Within PBEsol + dilute-defect thermodynamics with r2SCAN vibrations, Al_i in YAl2 (Fd-3m, #227) (non-split, open-site interstitial, lowest E_f of those found) (remark: not checked against measurements) is found to have a log10 of the equilibrium defect concentration per lattice site at 400 °C in the stoichiometric crystal of -25.0, a log10 ceq (per lattice site) at 400 °C, Al-rich by 0.2 at.% of -22.2 and a log10 ceq (per lattice site) at 400 °C, Y-rich by 0.2 at.% of -27.9.
Within RPBE + dilute-defect thermodynamics with r2SCAN vibrations, V_Si in Ta2Si (ditantalum silicide) (I4/mcm, #140) (remark: the same calculation in r2SCAN missed its lab check on diffusion in compounds) is found to have a log10 of the equilibrium defect concentration per lattice site at 400 °C in the stoichiometric crystal of -16.6, a log10 ceq (per lattice site) at 400 °C, Si-rich by 0.2 at.% of -26.0 and a log10 ceq (per lattice site) at 400 °C, Ta-rich by 0.2 at.% of -3.4.
Within RPBE + dilute-defect thermodynamics with r2SCAN vibrations, Al_i in AlRe2 (I4/mmm, #139) (non-split, open-site interstitial, lowest E_f of those found) (remark: not checked against measurements) is found to have a log10 of the equilibrium defect concentration per lattice site at 400 °C in the stoichiometric crystal of -49.8, a log10 ceq (per lattice site) at 400 °C, Al-rich by 0.2 at.% of -45.2 and a log10 ceq (per lattice site) at 400 °C, Re-rich by 0.2 at.% of -54.3.
Si_Ti in Ti5Si3 (pentatitanium trisilicide) (P6_3/mcm, #193) (site of multiplicity 6 and symmetry m2m) was studied in RPBE + dilute-defect thermodynamics with r2SCAN vibrations (remark: not checked against measurements), where its log10 of the equilibrium defect concentration per lattice site at 400 °C in the stoichiometric crystal equals -28.3, its log10 ceq (per lattice site) at 400 °C, Si-rich by 0.2 at.% equals -15.2 and its log10 ceq (per lattice site) at 400 °C, Ti-rich by 0.2 at.% equals -36.4.
Within PBEsol + dilute-defect thermodynamics with r2SCAN vibrations, Al_Ti in Al3Ti (titanium trialuminide) (I4/mmm, #139) (Strukturbericht D0_22) (remark: not checked against measurements) is found to have a log10 of the equilibrium defect concentration per lattice site at 400 °C in the stoichiometric crystal of -9.3, a log10 ceq (per lattice site) at 400 °C, Al-rich by 0.2 at.% of -2.7 and a log10 ceq (per lattice site) at 400 °C, Ti-rich by 0.2 at.% of -15.9.
Si_i in CaSi2 (calcium disilicide) (R-3m, #166) (non-split, open-site interstitial, lowest E_f of those found) was studied in r2SCAN + dilute-defect thermodynamics with r2SCAN vibrations (remark: not checked against measurements), where its log10 of the equilibrium defect concentration per lattice site at 400 °C in the stoichiometric crystal equals -16.1, its log10 ceq (per lattice site) at 400 °C, Ca-rich by 0.2 at.% equals -20.6 and its log10 ceq (per lattice site) at 400 °C, Si-rich by 0.2 at.% equals -13.9.
Within RPBE + dilute-defect thermodynamics with r2SCAN vibrations, V_Ti in TiSi2 (titanium disilicide) (Cmcm, #63) (remark: the same calculation in r2SCAN missed its lab check on diffusion in compounds) is found to have a log10 of the equilibrium defect concentration per lattice site at 400 °C in the stoichiometric crystal of -6.1, a log10 ceq (per lattice site) at 400 °C, Si-rich by 0.2 at.% of -2.5 and a log10 ceq (per lattice site) at 400 °C, Ti-rich by 0.2 at.% of -13.3.
Within RPBE + dilute-defect thermodynamics with r2SCAN vibrations, Si on Hf's site in Hf2Si (I4/mcm) (remark: not checked against measurements) is found to have a log10 of the equilibrium defect concentration per lattice site at 400 °C in the stoichiometric crystal of -17.6, a log10 ceq (per lattice site) at 400 °C, Hf-rich by 0.2 at.% of -39.2 and a log10 ceq (per lattice site) at 400 °C, Si-rich by 0.2 at.% of -2.7.